First-principles data

amorphous SiO$_2$ surface with 4.1 OH groups per nm², band of the Si-O stretch of O bonded to Mo and Si (the lower in wavenumber of 2 such; one mode per cell) at the reacting site before the step O-H* + (O)2MoCl3* → (O)3MoCl2* + HCl (earlier: MoCl5 binds at O-H and loses Cl as HCl, then the grafted group loses Cl as HCl to another O-H), 1.5 nm² surface cell; rev-vdW-DF2 (remark: not checked against measurements; one small patch, and a learned potential made the glass; less sure, as it couples to atoms that were held); IR band intensity per simulation cell (electric field along the surface normal) 14 km/mol
monoclinic ZrO$_2$ (P2$_1$/c), nearest-neighbor Ti$_{Zr}$–O$_{i}$ pair, in the q = -2 charge state; DFT-r2SCAN; net atomic charge from Bader analysis for one O atom 1.4 Å from the center of the defect -1.23 e; net atomic charge from Bader analysis for one O atom 1.7 Å from the center of the defect -1.27 e; net atomic charge from Bader analysis for one O atom 2.0 Å from the center of the defect -1.32 e; net atomic charge from Bader analysis for one Zr atom 2.1 Å from the center of the defect 2.64 e; net atomic charge from Bader analysis for one O atom 2.1 Å from the center of the defect -1.24 e; net atomic charge from Bader analysis for one Zr atom 2.3 Å from the center of the defect 2.63 e
an extra Mn atom in amorphous HfSiO4, charge +4, mean over cells' lowest sites; DFT-r2SCAN (remark: a learned potential made the glass; charge or spin leaves the guest in some cells); electrons lost by Mn according to Bader charge analysis 1.93 e; total spin moment M$_{tot}$ 3 μB
hydroxyl-terminated hexagonal La$_2$O$_3$(0001) with a surface OH density of 10.0 nm⁻², Si atom (in SiH3; bonded to 3 H, and to O of the surface) of the adsorbed product of the step O-H* + SiH3(NiPr2) → O-SiH3* + HNiPr2, areal coverage of 0.83 per square nanometer; PBEsol ΔSCF on r²SCAN+rVV10 geometries (remark: not checked against measurements; one of several forms of this termination; the surface is metastable, as it has a lower form; the product may have lower forms; a little less sure, as it converged slowly); Si 2p3/2 XPS chemical shift vs. the Si atom bonded to 3 H and N in the free SiH$_3$(NiPr$_2$) molecule -1.36 eV
one bromine atom on free-standing monolayer hexagonal BN with a B monovacancy whose 3 surrounding atoms are replaced by O; RPBE-D3(0) on r²SCAN+rVV10 geometries (remark: r2SCAN+rVV10 missed the one such barrier measured; bonds of the sheet break open; partly strain, at r2SCAN+rVV10's lattice constant); ΔE from the free atom to the saddle point for through-sheet diffusion 4.22 eV; energy relative to ½ Br$_2$ at the transition state for passing through 5.34 eV; transition-state energy for passing through, relative to an adatom on the pristine sheet 4.70 eV
the aqueous half-reaction [Ce(NO3)(H2O)8]³⁺ + e⁻ ⇌ [Ce(NO3)(H2O)7]²⁺ + H2O, ligand, in any protonation state: nitrate; ωB97M-V/SMD//B3LYP-D4 with 12 explicit outer waters (remark: the method's mean absolute error on like measurements is 0.19 V); standard electrode potential relative to the standard hydrogen electrode (SHE) 2.37 V
gas-phase ligand exchange via proton transfer ReF$_6$ + (CH$_3$)$_3$CNH$_2$ → Re((CH$_3$)$_3$CNH)F$_5$ + HF; ωB97M-V//ωB97X-D3(BJ); Eckart tunneling correction factor for the highest transition state at 100 °C 1.2; Eckart tunneling correction factor for the highest transition state at 200 °C 1.1; Eckart tunneling correction factor for the highest transition state at 300 °C 1.1; Eckart tunneling correction factor for the highest transition state at 400 °C 1.1
baddeleyite-type HfO$_2$, nearest-neighbor W$_{Hf}$–Zr$_{Hf}$ pair, charge 0, spin 1, about C1 symmetry, nucleus: Hf with 7 O at 2.04 to 2.24 Å, 3.4 Å from the atom with the most spin; PBEsol on HSE06 geometries (remark: hardly checked against measurements for such a metal; the isotropic part lacks core polarization); isotropic hyperfine coupling constant of ¹⁷⁷Hf 7.38 MHz; ¹⁷⁷Hf anisotropic hyperfine parameter b (A∥ = a + 2b) 0.21 MHz